We ran r2SCAN on an In atom (with a share of the trapped electrons; neighbours O at 2.15, 2.16, 2.22 and 2.31 Å; nearest metal In at 2.82 Å; 2.38 Å from the defect) at interstitial H (charge -1; as a hydroxyl; nearest metals Zn at 2.3 Å, In at 2.4 Å, In at 2.7 Å, In at 2.8 Å and In at 3.0 Å) in amorphous InGaZnO_x (In/Ga/Zn molar ratio 3/1/2) (remark: not checked against measurements; a learned potential made the glass; metals trap two of the electrons, and in HSE06 such forms are almost never as stable as charge +1; includes a lasting rearrangement of the glass; without the cell's charged background, about 0.2 eV higher per unit of positive charge; with the core hole its sign may differ) and found that its initial-state ΔBE(In 1s) vs. the In mean in the defect-free film is 0.51 eV and its initial-state chemical shift of the In 1s XPS binding energy from the same atom's defect-free value is 0.81 eV. When an In atom (neighbours O at 2.15, 2.16, 2.25, 2.34 and 2.42 Å; H at 1.79 Å; nearest metal Zn at 3.06 Å; 1.79 Å from the defect) at an O vacancy holding one H (charge -1; as H on metal; the missing O was bonded to 1 In, 1 Ga and 1 Zn; nearest metals In at 1.8 Å, Zn at 1.9 Å, Ga at 2.1 Å, In at 2.7 Å and In at 3.5 Å) in InGaZnO₄ with an amorphous structure is calculated with r2SCAN (remark: not checked against measurements; a learned potential made the glass; it may ionize in a larger cell; metals trap two of the electrons, and in HSE06 such forms are almost never as stable as charge +1; without the cell's charged background, about 0.2 eV higher per unit of positive charge; with the core hole its sign may differ), the initial-state ΔBE(In 1s) vs. the In mean in the defect-free film is -0.04 eV and the initial-state chemical shift of the In 1s XPS binding energy from the same atom's defect-free value is -0.44 eV. When an In atom (bonded to 4 O; to 5 O without the defect; 2.67 Å from the defect) at an O vacancy holding one H (charge -1; as H on metal; the missing O was bonded to 4 In; nearest metals In at 1.9 Å, In at 2.4 Å, In at 2.7 Å, In at 2.9 Å and In at 3.5 Å) in amorphous In-Ga-Zn oxide (In:Ga:Zn = 2:1:1) is calculated with r2SCAN (remark: not checked against measurements; a learned potential made the glass; it may ionize in a larger cell; metals trap two of the electrons, and in HSE06 such forms are almost never as stable as charge +1; without the cell's charged background, about 0.2 eV higher per unit of positive charge; with the core hole its sign may differ), the initial-state ΔBE(In 1s) vs. the In mean in the defect-free film is 0.47 eV and the initial-state chemical shift of the In 1s XPS binding energy from the same atom's defect-free value is 0.25 eV. When an In atom (bonded to 6 O; 3.64 Å from the defect) at interstitial H (charge +1; as a hydroxyl; nearest metals Ga at 2.4 Å, In at 2.6 Å, In at 2.9 Å, In at 3.1 Å and In at 3.3 Å) in amorphous In-Ga-Zn oxide (In:Ga:Zn = 10:1:1) is calculated with r2SCAN (remark: not checked against measurements; a learned potential made the glass; includes a lasting rearrangement of the glass; without the cell's charged background, about 0.2 eV higher per unit of positive charge; with the core hole its sign may differ), the initial-state ΔBE(In 1s) vs. the In mean in the defect-free film is -0.04 eV and the initial-state chemical shift of the In 1s XPS binding energy from the same atom's defect-free value is 0.10 eV. When an In atom (bonded to 6 O; 2.91 Å from the defect) at interstitial H (charge -1; as a hydroxyl; nearest metals In at 2.4 Å, Zn at 2.5 Å, In at 2.5 Å, In at 2.8 Å and In at 2.9 Å) in amorphous InGaZnO_x (In/Ga/Zn molar ratio 4/1/1) is calculated with r2SCAN (remark: not checked against measurements; a learned potential made the glass; metals trap two of the electrons, and in HSE06 such forms are almost never as stable as charge +1; includes a lasting rearrangement of the glass; without the cell's charged background, about 0.2 eV higher per unit of positive charge; with the core hole its sign may differ), the initial-state ΔBE(In 1s) vs. the In mean in the defect-free film is 0.16 eV and the initial-state chemical shift of the In 1s XPS binding energy from the same atom's defect-free value is 0.02 eV. We ran r2SCAN on an In atom (with a share of the trapped electrons; neighbours O at 2.14, 2.15, 2.17, 2.18 and 2.27 Å; nearest metal In at 3.12 Å; 2.39 Å from the defect) at an O vacancy (charge 0; the missing O was bonded to 3 In; nearest metals In at 1.9 Å, In at 2.4 Å, In at 3.1 Å, In at 3.7 Å and In at 3.8 Å) in In₂O₃ with an amorphous structure (remark: not checked against measurements; a learned potential made the glass; the structure isn't a minimum in HSE06; it may ionize in a larger cell; includes a lasting rearrangement of the glass; with the core hole its sign may differ) and found that its initial-state ΔBE(In 1s) vs. the In mean in the defect-free film is 0.35 eV and its initial-state chemical shift of the In 1s XPS binding energy from the same atom's defect-free value is 0.32 eV. We ran r2SCAN on an In atom (neighbours O at 2.02, 2.03, 2.09 and 2.16 Å; nearest metal In at 3.23 Å; 2.1 Å from the defect) at an O vacancy (charge +2; the missing O was bonded to 3 In; nearest metals In at 2.1 Å, In at 2.2 Å, In at 2.3 Å, In at 3.2 Å and In at 3.3 Å) in amorphous InGaZnO_x (In/Ga/Zn molar ratio 3/1/1) (remark: not checked against measurements; a learned potential made the glass; without the cell's charged background, about 0.2 eV higher per unit of positive charge; with the core hole its sign may differ) and found that its initial-state ΔBE(In 1s) vs. the In mean in the defect-free film is 0.51 eV and its initial-state chemical shift of the In 1s XPS binding energy from the same atom's defect-free value is 0.83 eV. We ran r2SCAN on an In atom (bonded to 5 O; 3.49 Å from the defect) at interstitial H (charge -1; as a hydroxyl; nearest metals Zn at 2.5 Å, In at 2.5 Å, In at 2.5 Å, In at 2.7 Å and Zn at 2.9 Å) in amorphous InGaZnO_x (In/Ga/Zn molar ratio 4/2/3) (remark: not checked against measurements; a learned potential made the glass; it may ionize in a larger cell; metals trap two of the electrons, and in HSE06 such forms are almost never as stable as charge +1; without the cell's charged background, about 0.2 eV higher per unit of positive charge; with the core hole its sign may differ) and found that its initial-state ΔBE(In 1s) vs. the In mean in the defect-free film is 0.13 eV and its initial-state chemical shift of the In 1s XPS binding energy from the same atom's defect-free value is -0.05 eV. When an In atom (neighbours O at 2.00, 2.05 and 2.14 Å; H at 1.71 Å; nearest metal In at 3.19 Å; 1.71 Å from the defect) at interstitial H (charge -1; as H on metal; nearest metals In at 1.7 Å, In at 2.0 Å, Ga at 3.2 Å, Ga at 3.5 Å and In at 3.5 Å) in indium gallium oxide (amorphous, 1 In per 1 Ga) is calculated with r2SCAN (remark: not checked against measurements; a learned potential made the glass; usually not the lowest form at this charge; includes a lasting rearrangement of the glass; without the cell's charged background, about 0.2 eV higher per unit of positive charge; with the core hole its sign may differ), the initial-state ΔBE(In 1s) vs. the In mean in the defect-free film is 0.08 eV and the initial-state chemical shift of the In 1s XPS binding energy from the same atom's defect-free value is 0.57 eV. We ran r2SCAN on an In atom (neighbours O at 2.05, 2.14, 2.15, 2.16, 2.29 and 2.48 Å; nearest metal Zn at 2.98 Å) in amorphous InGaZnO_x (In/Ga/Zn molar ratio 1/1/2) (defect-free quenched configuration #5) (remark: not checked against measurements; a learned potential made the glass) and found that its initial-state ΔBE(In 1s) vs. the In mean in the defect-free film is -0.12 eV. When an In atom (bonded to 6 O; 2.75 Å from the defect) at interstitial H (charge +1; as a hydroxyl; nearest metals Zn at 2.4 Å, In at 2.7 Å, In at 2.9 Å, In at 2.9 Å and In at 2.9 Å) in amorphous In-Ga-Zn oxide (In:Ga:Zn = 5:1:3) is calculated with r2SCAN (remark: not checked against measurements; a learned potential made the glass; includes a lasting rearrangement of the glass; without the cell's charged background, about 0.2 eV higher per unit of positive charge; with the core hole its sign may differ), the initial-state ΔBE(In 1s) vs. the In mean in the defect-free film is -0.18 eV and the initial-state chemical shift of the In 1s XPS binding energy from the same atom's defect-free value is 0.21 eV. When an In atom (bonded to 5 O; 3.13 Å from the defect) at interstitial H (charge -1; as a hydroxyl; nearest metals In at 2.6 Å, In at 2.7 Å, In at 2.8 Å, In at 2.9 Å and In at 3.1 Å) in indium gallium oxide (amorphous, 3 In per 1 Ga) is calculated with r2SCAN (remark: not checked against measurements; a learned potential made the glass; it may ionize in a larger cell; metals trap two of the electrons, and in HSE06 such forms are almost never as stable as charge +1; without the cell's charged background, about 0.2 eV higher per unit of positive charge; with the core hole its sign may differ), the initial-state ΔBE(In 1s) vs. the In mean in the defect-free film is 0.09 eV and the initial-state chemical shift of the In 1s XPS binding energy from the same atom's defect-free value is 0.05 eV.